First-principles data

clean (111) surface of copper, reaction [C4H9S]* + HfI4 → I* + [C4H9S]HfI3 at a full inhibitor layer of butanethiol (bound by BuSH → C4H9S* + ½ H2; 6.1 per nm²), less one molecule per cell,, supercell area 1.48 nm², p_gas = 10 Pa / transition-state theory on optB88-vdW//r2SCAN+rVV10 (remark: not checked against measurements; from a constrained structure, not a true saddle; with estimated vibrations) / Arrhenius activation energy of the reaction from the adsorbed state at 250 °C: 1.74 eV / log10 k_fwd (k_fwd in s⁻¹, adsorbed reactant) at 250 °C: -3.0 / log10 of the reaction probability at 250 °C: -13.9
a-Si₃N₄ with 4.3 NH₂/nm² and 4.3 NH/nm², reaction N-H* + Mo(NtBu)2(NMe2)2 → N-Mo(NtBu)2(NMe2)* + HNMe2 (Mo(NtBu)2(NMe2)2 = bis(tert-butylimido)bis(dimethylamido)molybdenum) at a full inhibitor layer of acetic acid (bound by AcOH + NH2* → C2H3O2* + NH3; 4.3 per nm²), supercell area 1.16 nm², p_gas = 10 Pa / transition-state theory on ωB97M-V//r2SCAN+rVV10 (remark: not checked against measurements; an unconfirmed saddle; crowded by its periodic images; its edge-sharing tetrahedra may be unusually reactive; one patch of a glass that a learned potential made; the slab has a lower form; with estimated vibrations) / Arrhenius activation energy of the reaction from the adsorbed state at 250 °C: 1.99 eV / log10 k_fwd (k_fwd in s⁻¹, adsorbed reactant) at 250 °C: -8.5
OCH₃-terminated α-cristobalite SiO₂(101) (4.9 OCH₃/nm²), reaction OMe* + SiMe3(NMe2) → NMe2* + SiMe3(OMe) (SiMe3(NMe2) = (dimethylamino)trimethylsilane), supercell area 1.63 nm², p_gas = 10 Pa / transition-state theory on rev-vdW-DF2//r2SCAN+rVV10 (remark: this method missed its lab check on sticking probabilities; a lower, reacted state exists) / Arrhenius activation energy of the reaction from the adsorbed state at 250 °C: 1.88 eV / log10 k_fwd (k_fwd in s⁻¹, adsorbed reactant) at 250 °C: -9.4 / decadic logarithm of the reverse reaction rate constant, k in s⁻¹, at 250 °C: -9.4 / log10 of the reaction probability at 250 °C: -24.4
clean (0001) surface of ruthenium, reaction HfCp(NMe2)3 → C11H22HfN3* + H* (by C-H scission; HfCp(NMe2)3 = (cyclopentadienyl)tris(dimethylamido)hafnium) at a full inhibitor layer of butanoic acid (bound by nPrCOOH → C4H7O2* + ½ H2; 6.3 per nm²), less one molecule per cell,, supercell area 1.57 nm², p_gas = 10 Pa / transition-state theory on optB88-vdW//r2SCAN+rVV10 (remark: not checked against measurements; from a constrained structure, not a true saddle; with estimated vibrations) / Arrhenius activation energy of the reaction from the adsorbed state at 250 °C: 5.29 eV / log10 k_fwd (k_fwd in s⁻¹, adsorbed reactant) at 250 °C: -42.6 / log10 of the reaction probability at 250 °C: -54.8